Computed values

crystal & case & method & remark & result \\
\hline
baddeleyite-type hafnium oxide & C–Ca complex (CO–CaHf), charge 0, spin 1, on the O site with 3 Hf at a mean 2.08 Å, about C1 symmetry, nucleus: O with 3 Hf at 2.02 to 2.10 Å, 2.67 Å from the atom with the most spin & HSE06 & - & ¹⁷O isotropic hyperfine coupling constant -11.1 MHz; anisotropic ¹⁷O hyperfine coupling constant b (A∥ = a + 2b) -3.98 MHz; spin-up minus spin-down electron count in the atom's Voronoi cell 0.052 electrons; Ns↑ − Ns↓ in the atom's PAW sphere 0.003 electrons; PAW-sphere p spin population of the atom 0.036 electrons \\
sapphire (alumina) & Ga–Zr complex (GaAl–ZrAl), charge 0, spin 1/2, about C1 symmetry, nucleus: O with 2 Al at 1.82 to 1.86 Å, 1 Ga at 2.07 Å and 1 Zr at 2.19 Å, 2.19 Å from the atom with the most spin & DD-PBE0 on HSE06 geometries & this charge is never the stable one & ¹⁷O isotropic hyperfine coupling constant -7.33 MHz; anisotropic ¹⁷O hyperfine coupling constant b (A∥ = a + 2b) -3.70 MHz; eQV_zz/h at the ¹⁷O nucleus 2.92 MHz; spin-up minus spin-down electron count in the atom's Voronoi cell 0.041 electrons \\